Q: What does Boltzmann equation in PET-MAD, on a structure that the potential relaxed and DFT didn't give for tetragonal CsTlCu₂O₂ [P4̄] (temperature: 300)?
A: The off-diagonal fraction κ_OD/κ_L at 300 K (phonon Boltzmann transport, MLFF) is 48.00 %, the fraction of the scattering of heat-carrying phonons arising from four-phonon (4ph) processes at 300 K in a Boltzmann transport calculation with a machine learning interatomic potential (MLIP) is 16.0 %, the phonon mean free path at which the normalized cumulative κ_L reaches 0.5 (BTE with an MLFF, T = 300 K) is 2.1 nm, the κ_L along a at 300 K (MLIP, BTE) is 0.40 W/(m K), the κ_lat along the b axis at 300 K from the phonon Boltzmann equation with a machine-learned potential is 0.40 W/(m K) and the lattice contribution to the c-axis thermal conductivity at 300 K from Boltzmann transport theory with a machine learning potential (MLP) is 0.35 W/(m K).

Q: What does r²SCAN give for the tetragonal CuNi₆O₁₂ (110) surface [I4̄m2]?
A: The surface energy σ is 0.8 J m-2.

Q: What does r²SCAN give for rhombohedral Mg₂B₂O [R3̄m]?
A: The shear modulus G is 113 GPa and the Young's modulus is 273 GPa.

Q: What does G0W0 with the Bethe-Salpeter equation (from r2SCAN) give for tetragonal Be₂PtS₃ [P4̄m2]?
A: The energy of the lowest-lying direct excitonic state at the G₀W₀+BSE level is 2.46 eV and the computed binding energy of the exciton associated with the optical gap is 0.22 eV.

Task: estimate the r2SCAN+U result for monoclinic HfV₃O₈ [Pc].
Answer: frequency shift per unit pressure of the highest Gamma-point phonon 2.07 cm⁻¹ per GPa, −∂ln ω/∂ln V of the highest-frequency phonon at Γ 0.47, pressure coefficient of the highest-frequency Raman mode 2.07 cm⁻¹ per GPa, bulk modulus from hydrostatic compression 190 GPa and highest Γ-point phonon frequency without LO–TO splitting 832 cm^-1

Task: estimate the HSE06 with spin-orbit coupling result for trigonal CaWON₂ [P3₂].
Answer: conduction-band-edge spin splitting calculated with HSE06 83 meV, linear spin-splitting coefficient at the conduction band minimum (HSE06) 0.29 eV Å, relative weight of the Rashba component in the HSE06 conduction-band-edge spin texture 0.00 %, single-axis share of the spin texture at the conduction band minimum in HSE06 100 %, overall uniaxial spin fraction at the conduction band minimum in HSE06 100 % and valence-band-edge valley splitting calculated with HSE06 0.000 meV

Q: What does HSE06 give for cubic RbAu [F4̄3m]?
A: The computed minimum direct band gap is 3.41 eV.

Q: What does Meep, on r2SCAN with the gap of G0W0@r2SCAN give for tetragonal LiBa₂GaP₂Se [I4̄m2] (gap: G0W0, wavelength: 248, period: 100, width: 30, height: 150)?
A: The extinction ratio of the wire-grid polariser at a wavelength of 248 nm is 45.2 dB and the wire-grid polarizer transmittance at 248 nm is 39 %.

Task: estimate the rev-vdW-DF2 result for orthorhombic AgPdAuSiSe₄ [Iba2].
Answer: formation enthalpy -0.2 eV atom⁻¹

Q: What does r2SCAN+rVV10 give for tetragonal AcTa₂O₆ [P4/mmm]?
A: The mean atomic volume is 14 A^3/atom.

Task: estimate the PBEsol result for the cubic BeAl₃ (111) surface [Pm3̄m].
Answer: WF 4.0 eV

Task: estimate the r²SCAN result for Na2BiSbSe4 [C2].
Answer: calculated density 5.27 g cm⁻³, ΔE vs. competing phases 17 meV per atom and cohesion energy 2.93 eV atom⁻¹

Q: What does r2SCAN+U+rVV10 give for triclinic CuCo₄O₅ [P1̄]?
A: The mean atomic volume is 10 A^3/atom.

Task: estimate the strained cells' stresses (r2SCAN) result for tetragonal BaGe₂As₂ [P4₂mc] (temperature: 300, bands: hse06, carriers: electrons, doping: 19).
Answer: P-wave modulus (AMSET input) 91 GPa

Task: estimate the Boltzmann equation in r2SCAN result for Cu2InAlSe3S [P1].
Answer: wave-like tunneling fraction of the lattice thermal conductivity at 300 K calculated with r2SCAN 2.00 %, lattice thermal conductivity anisotropy ratio κ_max/κ_min at 300 K (BTE, r2SCAN) 1.10, 300 K lattice thermal conductivity (LTC) in the lowest-κ direction from r2SCAN Boltzmann transport calculations 4.73 W/(m K), mean relative phonon linewidth at 300 K (r2SCAN) 2.8 % and mean κ_lat at T = 300 K obtained by solving the phonon Boltzmann equation with r2SCAN force constants 4.96 W/(m K)

Task: estimate the AMSET without the carriers' screening of phonons (r2SCAN's bands fitted to HSE06's, with spin-orbit coupling) result for CaMg4SnBi2 [Amm2].
Answer: polar optical phonon (POP) fraction of intrinsic electron scattering at 900 K 91 %, AMSET n-type PF_best/PF_worst at 900 K and the optimal doping for the best axis 8.9, AMSET power factor at 900 K and optimal electron doping along the most favourable axis 36.5 μW/(cm K²), electrical conductivity at an electron concentration of 10¹⁹ cm⁻³ and 900 K (AMSET) 143 S/cm and electron mobility at n = 10¹⁹ cm⁻³ and 900 K (AMSET) 36 cm²/Vs